Simulation summary

Within PET-OMat-S (machine-learned potential), half-Heusler ErNiBi is found to have a bulk modulus K of 84 GPa.